We ran MACE-MPA-0 (machine-learned potential) on an isolated sheet of MoCoS2Se2 (uniaxially strained in-plane by -1.5%, normal to a shortest lattice vector) and found that its strain energy per atom is 2.168 meV per atom and its in-plane uniaxial stress (+ tensile, − compressive) is -1.475 N/m.
We ran MACE-MPA-0+D3(BJ) (machine-learned potential) on beta-lithium gallate (uniaxial strain ∥ [010]: -0.5%) and found that its strain energy per atom is 0.094 meV per atom and its uniaxial tensile stress (negative in compression) is -0.553 GPa.